Simulation summary

According to MACE-MPA-0 (machine-learned potential), Zr3CuPtNiAl3 (P-6) has a bulk modulus B of 130 GPa.
According to optPBE-vdW, CuNiSn4 (R-3m) has a ΔHf of -0.05 eV atom⁻¹.
According to DD-r2SCANH, CdZn2SSe2 (Cm) (+1% uniaxial strain along [100]) has a computed energy gap of 2.49 eV.
According to PBEsol+SOC, EuPtAgGe2 (I-4m2) (remark: not the ground state) has a net magnetization of 1.35 μB per atom.
At the PBEsol level, Ga4AlPAs4 (R3m) shows an atomic volume of 22.2 A^3/atom.
At the r2SCAN level, FrKI2 (R-3m) shows a computed minimum direct band gap of 4.171 eV.
At the PBEsol level, ordered CdSe0.125Te0.875 (P-42m) shows a directionally averaged hole effective mass (harmonic mean) of 0.133 mₑ, a Voigt–Reuss–Hill shear modulus of 14.25 GPa, a Hill Young's modulus EH of 38.46 GPa, an elastic tensor component C11 of 54.12 GPa and an elastic tensor component C12 of 36.82 GPa.
At the r2SCAN level, Ba3SrAu2O4I2 (Cm) shows an atomic volume of 27.8 A^3/atom.